First-principles data

Within r2SCAN meta-GGA, TlNbTeO6 (Ima2) is found to have a density ρ of 6.32 g/cm3, a signed distance to the hull of all other phases (positive above) of -62 meV per atom and a crystal binding energy relative to isolated atoms of 4.89 eV per atom.
Within r²SCANh, Ba₂ZnO₃ (No. 15) is found to have a net magnetization of 0.00 Bohr magnetons per atom.
Within r²SCAN+rVV10, with independent particles, Bi3Se2 (R-3m) is found to have a thin-film extinction coefficient (k) at λ = 248 nm of 2.38 and an index of refraction of the film at 248 nm of 0.77.
Within r²SCAN+rVV10, the (10-14) surface of CdAlBiTe (R3m) is found to have a surface energy per unit area of 0.58 J/m^2.